Computed values

Q: What does r²SCAN give for an O atom (bonded to 2 In and 2 Zn; 2.91 Å from the defect) at an O vacancy holding one H (charge +1; as H on metal; the missing O was bonded to 1 In and 3 Zn; nearest metals Zn at 1.9 Å, Zn at 2.0 Å, In at 2.3 Å, Zn at 2.6 Å and Zn at 3.4 Å) in amorphous In-Zn oxide (In:Zn = 1:2) (remark: such values missed their lab check; a learned potential made the glass)?
A: The electric quadrupole coupling constant C_Q of the O-17 nucleus is 2.35 MHz and the asymmetry parameter of the nuclear quadrupole interaction is 0.39.

Task: estimate the LAK on r2SCAN geometries result for an O atom (bonded to 3 Ga; 3.63 Å from the defect) at interstitial H (charge -1; as a hydroxyl; nearest metals Ga at 2.3 Å, Ga at 2.3 Å, Ga at 2.4 Å, Ga at 2.5 Å and Ga at 2.9 Å) in amorphous Ga2O3 (a-Ga2O3) (remark: such values missed their lab check; a learned potential made the glass; metals trap two of the electrons; includes a lasting rearrangement of the glass).
Answer: electric quadrupole coupling constant C_Q of the O-17 nucleus 5.32 MHz